Calculated properties

With optB88-vdW, we obtain for Zr4TiZn (space group P4/mmm) a mean density of states in a window of roughly ±0.2 eV centred on EF of 1.213 states/eV per atom.